Calculated properties

Within PBEsol, the cadmium indium aluminum oxide CdInAlO₄ (R3m) is found to have a lowest optical phonon at the zone centre (negative if imaginary) of 68.67 cm⁻¹.

Within PET-OMat-S (machine-learned potential), ordered FeAs₀.₅Sb₀.₅ (Amm2) is found to have a shear modulus (Hill average) of 52.34 GPa and a Young's modulus (Hill average) of 134.1 GPa.

Within PET-OMat-S (machine-learned potential), RhRu4 (R-3m) is found to have a volume of 13.9 Å³ per atom.

BaSrMgReO₆ (F4̄3m) (+1.5% [001] uniaxial strain) was studied in PBE, where its volume equals 13.3 Å³ per atom.

Ag₂Se (disilver selenide) (Fm3̄m) (+2.4% biaxial (001) strain at constant perpendicular cell length) was studied in PBE+D3(BJ), where its energy relative to the unstrained cell equals 9.764 meV/atom and its mean in-plane stress, positive in tension equals 2.905 GPa.

Within r²SCAN, ordered Cd₀.₅Zn₀.₅O (P3m1) (biaxially strained by +1.5% in the (0001) plane) is found to have a lattice constant a of 3.447 Å, a lattice constant c of 11.10 Å, a density of 6.104 g/cm³, a mean distance to the nearest neighbour of 2.048 Å, a shortest distance from Zn to its first shell of neighbours of 1.950 Å and a longest distance from Zn to its first shell of neighbours of 2.058 Å.

ordered Mo₀.₅W₀.₅B₄ (C2/m) (-1.2% [001] uniaxial strain) was studied in PET-MAD-S 1.6 (machine-learned potential), where its volume equals 8.4 Å³ per atom.

Within PBEsol, the cadmium zinc telluride Cd₂ZnTe₃ (I4̄m2) is found to have a volume of 32.0 Å³ per atom.

CdZn₅S₃Se₃ (Cm) was studied in PW91, where its mean electron mass equals 0.14 electron masses.

orthorhombic zinc silicon nitride (Pna2₁) (P = 15 GPa) was studied in PBEsol, where its calculated band gap equals 3.90 eV.

Within LDA, Ta3W2N5 (Amm2) is found to have an energy of formation of -1.13 eV per atom.

Within LDA, the titanium aluminum oxide TiAlO₃ (R3c) is found to have a density of states within about 0.2 eV of the Fermi level of 0.512 states/eV per atom, a spin polarisation near the Fermi level of 83.63 % and a largest spin moment on one atom of 0.856 μB.

Within PBEsol, Al₂AsN (Cm) is found to have a density of states within about 0.2 eV of the Fermi level of 0.033 states/eV per atom.

ordered Sn₀.₂Si₀.₈C (I4̄m2) was studied in r²SCAN, where its volume equals 11.3 Å³ per atom.

Within r²SCAN, Mg5Zn2O7 (C2/m) (+1.5% uniaxial strain along [010]) (remark: without LO-TO splitting) is found to have a top optical phonon of 595 cm⁻¹.

When YAl2 (Fd-3m) is measured, the melting point is 1758 K. cubic Laves phase yttrium dialuminide was studied in r²SCAN, where its density of states within about 0.2 eV of the Fermi level equals 0.529 states/eV per atom and its melting point equals 1844 K.